Simulation summary

When orthorhombic CdHgTe2 (001) [Pnma] (film 18.0 angstroms in thickness) is calculated with r²SCAN, the electron affinity is 3.9 eV.
We ran r²SCAN on a (11-20) surface slab of AlHSiSr (~8 Å thick, outermost H replaced by Cl) and found that its electron affinity is 3.6 eV.
When a two-dimensional (2D) nanosheet of monoclinic Pt3S9SeSn2 [Cm] (2 monolayers) is calculated with rev-vdW-DF2 (remark: doubtful), the electron affinity is 5.1 eV.
We ran r²SCAN on the (100) surface of BeCN2 [I-4m2] (5.9 Å film) and found that its electron affinity is 1.7 eV.
We ran r²SCAN on a neutral Sb antisite on the Sc site (site 1 of 2) in a sheet of Bi2Sb2Sc2Te9 (30-atom simulation cell) (remark: doubtful) and found that its electron affinity is 4.2 eV.
When trigonal As2Mg2Sr (11-20) [P-3m1] (film 8.8 angstroms in thickness) is calculated with r²SCAN, the electron affinity is 2.7 eV.
We ran r²SCAN on orthorhombic STe4Zn5 (100) [Imm2] (film 4.2 angstroms in thickness) and found that its electron affinity is 2.9 eV.
We ran r²SCAN on the (001) surface of KGaSe2 [C2/c] (10.7 Å film) and found that its electron affinity is 2.6 eV.
When a two-dimensional (2D) nanosheet of monoclinic Sb5ScSe6Te3 [Cm] (1 monolayer) is calculated with HSE06+D3 (remark: doubtful), the electron affinity is 3.7 eV.
When the (11-20) surface of ULa2O6 [P-3m1] (3.9 Å film) is calculated with HISS+SOC, the electron affinity is 2.2 eV.
When trigonal Br6InSnY (11-20) [P312] (film 11.1 angstroms in thickness) is calculated with GGA-PBEsol, the electron affinity is 3.3 eV.
When a sheet of W2S3Se [Cm] (2 layers) is calculated with HSE06@PBE (remark: doubtful), the electron affinity is 4.1 eV.